First-principles data

At the r²SCAN+rVV10 level, PbPoF6 in Fm-3m shows a ΔE$_{f}$ of -2.38 eV/atom. According to r²SCAN+rVV10, Ra2SrI6 in Immm has a ΔE$_{f}$ of -1.98 eV/atom. At the DFT (PBE) level, Ir1 Li2 Mg1 Si1 in No. 160 shows a ΔE$_{f}$ of -0.46 eV/atom. According to hybrid DFT (HSE06), half-Heusler LiCdSb has a ΔE$_{f}$ of -0.39 eV/atom. According to DFT (PBEsol), H6 Lu1 O6 P3 in No. 148 has a ΔE$_{f}$ of -1.49 eV/atom. According to r²SCAN+rVV10, ZnIBr in Cc has a ΔE$_{f}$ of -0.83 eV/atom. According to r²SCAN+D4, Ge1 Sc1 Te3 in No. 148 has a ΔE$_{f}$ of -0.78 eV/atom. According to hybrid DFT (HSE06), B6 Ca1 Hg2 O12 in No. 2 has a ΔE$_{f}$ of -2.19 eV/atom. At the DFT (r2SCAN) level, Cu1 Li1 Sb1 in No. 216 shows a ΔE$_{f}$ of -0.35 eV/atom. At the DFT (r2SCAN) level, BaIn2H2 in P-3m1 shows a ΔE$_{f}$ of -0.49 eV/atom. At the DFT-LDA level, Ce1 Li4 Sn2 in No. 166 shows a ΔE$_{f}$ of -0.47 eV/atom. According to DFT (r2SCAN), Bi1 F6 Na1 Sr1 in No. 147 has a ΔE$_{f}$ of -3.27 eV/atom.